Formula, Space group, Case, Functional, Remark, Result
ZrO2 (polar orthorhombic Pca2₁) doped with Er on 6.25% of the cation sublattice and charge-balanced by vacancies on 1.56% of O sites, -, "(111) layer under equibiaxial strain of 0%, one Zr30Er2O63 special quasi-random cell, domain-wall-free switching with interchange of spacer and polar sublayers", r²SCAN, not checked against measurements, "ferroelectric switching barrier 32.4 meV per formula unit; energy of the polarization-reversed state with respect to the starting state, for a fixed dopant arrangement 14.4 meV per formula unit; switched charge density along c divided by two (P_s) 46.0 μC/cm2"
otherwise H-terminated Ge(001)-(2×1), -, "reaction F* + H* → HF(g) (recombinative desorption) at neighbouring atoms of two dimers in one row (Ge-F and Sn-H), surface cell area 2.56 nm²", RPBE//r2SCAN+rVV10, not checked against measurements, "ΔE to the non-interacting products (reaction energy) 1.00 eV; ΔE_rxn (adsorbed products, before desorption) 0.92 eV; desorption energy of the gas-phase product 0.07 eV"
adsorbate-free Pt(111) surface, -, "ordered monolayer of the amine C8H19N (R-NH2 → RNH2*, R = octyl), 1-molecule cell, 3.75 molecules/nm²", BEEF-vdW on rev-vdW-DF2 geometries, not checked against measurements, SAM formation energy per molecule vs the unfunctionalized surface and gas-phase precursor (negative if exothermic) -1.13 eV; bare-substrate work function 5.92 eV
clean Si0.5Ge0.5(100)-p(2×2) with buckled dimers, -, "C atom (in C4H10AlO; bonded to H, O and 2 C) of reacted AlMe2(OiPr) (split into C4H10AlO (on Ge and Si) and CH3 (on Si)), coverage 0.82 × 10¹⁴ cm⁻²", HSE06 ΔSCF on r2SCAN+rVV10 geometries, "not checked against measurements; one random arrangement of the alloy; other products may be lower; less sure, as electrons probably drifted into a level that the hole pulls down", "C 1s XPS chemical shift vs. C bonded to H, O and 2 C in gaseous dimethylaluminium isopropoxide 0.30 eV"
amorphous In-Ga oxide (In:Ga = 1:1), -, "O atom (bonded to 2 In and 2 Ga; 2.72 Å from the defect) at an O vacancy holding two H (charge +2; as one H on metal and a hydroxyl; the missing O was bonded to 3 Ga; nearest metals Ga at 1.9 Å, Ga at 2.0 Å, Ga at 2.4 Å, In at 3.3 Å and Ga at 3.3 Å)", r²SCAN, such values missed their lab check; a learned potential made the glass, NQCC C_Q for ¹⁷O 3.83 MHz; EFG tensor asymmetry 0.45
LiNbO3 (LN), "R3c, No. 161", "cleavage along the (10-10) plane, LiNbO3-type structure, a corrugated cut whose sides interlock by 0.24 Å, with O outermost on one side and Li and O on the other", r²SCAN, -, rigid decohesion energy at an opening of 1.05 Å 3.081 J m-2; rigid decohesion energy at an opening of 1.4 Å 3.911 J m-2; rigid decohesion energy at an opening of 1.9 Å 4.665 J m-2; rigid decohesion energy at an opening of 2.6 Å 5.173 J m-2; rigid decohesion energy at an opening of 3.6 Å 5.421 J m-2
"dimerized Si(100) (2×1) with a monolayer of F, one on each dimer atom", -, "Zr atom (bonded to 4 Cl, and to 2 F of the surface) of intact adsorbed ZrCl4, coverage 0.85 × 10¹⁴ cm⁻²", HSE06 ΔSCF on r2SCAN+rVV10 geometries, "not checked against measurements; at best metastable, as a reacted form is lower; less sure, as electrons probably drifted into a level that the hole pulls down; less sure for a transition metal in a compound", Zr 3d5/2 chemical shift referenced to the zirconium atom bonded to 4 Cl in the free ZrCl4 molecule -0.94 eV
single Co adatom on the Cu_0.75Mg_0.25 top layer of Cu(111), -, -, PBEsol, the same calculation in r2SCAN+rVV10 missed its lab check on metal adatoms; the added element's arrangement is assumed, "adatom adsorption energy, E_ads = E(slab+atom) − E(slab) − E(atom) -3.756 eV"
vapor-phase conversion of Ta(CH3)3Cl2 and AlCl3 into Ta(CH3)2Cl3 and Al(CH3)Cl2 by exchange of ligands, -, -, ωB97X-D3(BJ), -, "reaction entropy ΔS_r (298 K, 1 bar) 17.2 J/(mol K); ZPE correction to ΔH_rxn 1.9 kJ/mol"
bare tungsten (110) substrate, -, "band of the symmetric C-H stretch of CH3 bonded to C (2 modes per cell) at the reacting site after the step Ru(dmbd)(CO)3 → Ru(dmbd)(CO)2* + CO* (dmbd = 2,3-dimethylbutadiene), 1.1 nm² supercell", rev-vdW-DF2, such values missed their lab check in r2SCAN+rVV10; the product may have lower forms, mean harmonic wavenumber weighted by IR intensity 2919 1/cm
non-crystalline In-Zn oxide of metal composition In:Zn = 1:1, -, "In atom (bonded to 5 O at 2.10 to 2.27 Å), quenched, defect-free, sample ID 7", HSE06 on r2SCAN geometries, "such values missed their lab check, which had only other elements; a learned potential made the glass", QCC C_Q for In-115 -211 MHz
low-cristobalite SiO2(101) carrying 4.9 single (Q³) SiOH groups per 100 Å², -, "reaction O-SiH2Me* + H2O → O-SiHMe(OH)* + H2 (co-reactant's ligand exchange; following O-H* + SiH3Me → O-SiH2Me* + H2; the grafted Si is bonded to one O of the surface), 1.63 nm² surface cell", rev-vdW-DF2//r2SCAN+rVV10, r2SCAN+rVV10 missed its lab check on barriers, barrier height ΔE‡ referenced to the adsorbed reactant state 1.27 eV; transition-state energy relative to the separated reactants 0.62 eV; reverse energy barrier from the product state before desorption 2.04 eV